{"formula": "a-InGaZnO4 model prepared by cooling at 3 K/ps", "case": "O atom (bonded to 2 In and 1 Ga; 2.75 Å from the defect) at interstitial H (charge +1; as a hydroxyl; nearest metals Zn at 2.4 Å, Zn at 2.4 Å, In at 2.5 Å, Ga at 2.6 Å and Ga at 2.9 Å)", "xc": "r²SCAN", "remark": "not checked against measurements; a learned potential made the glass; includes a lasting rearrangement of the glass; without the cell's charged background, about 0.2 eV higher per unit of positive charge; with the core hole its sign may differ", "initial-state O 1s core-level shift (CLS) from the mean O binding energy in the defect-free film [eV]": -0.57, "O 1s binding energy shift in the initial-state approximation, relative to the same atom without the defect [eV]": 0.04}